Formula  Case  Functional  Remark  Average initial-state O 1s core-level binding energy shift relative to the same atoms in the defect-free structure [eV]
non-crystalline InGaZnO<sub>4</sub>  18 non-hydroxyl O atoms (those within 4 Å of the defect) at an O vacancy holding two H (charge +2; as one H on metal and a hydroxyl; the missing O was bonded to 2 In and 1 Ga; nearest metals Ga at 1.8 Å, In at 2.1 Å, In at 3.0 Å, Ga at 3.7 Å and Ga at 3.7 Å)  r²SCAN  not checked against measurements; a learned potential made the glass; without the cell's charged background, about 0.2 eV higher per unit of positive charge  0.18
amorphous Ga-Zn-O with Ga:Zn = 1:5  11 O atoms (those within 4 Å of the defect) at an O vacancy (charge 0; the missing O was bonded to 4 Zn; nearest metals Zn at 1.5 Å, Zn at 1.7 Å, Zn at 2.0 Å, Zn at 2.1 Å and Zn at 2.8 Å)  r²SCAN  not checked against measurements; a learned potential made the glass  0.08